At the DFT (PBEsol) level, ordered Ba0.5Sr0.5F2 (space group P4/mmm) shows a lowest ω_opt(Γ) (< 0 if imaginary) of 106.8 cm^-1, an ε_∞ (isotropic average) of 2.345, an orientationally averaged refractive index in the long-wavelength limit of 1.532 and a refractive index difference n_e − n_o of 0.003.
According to LAK, TiSiO4 (space group F-43m) has a lowest ω_opt(Γ) (< 0 if imaginary) of -40.43 cm^-1.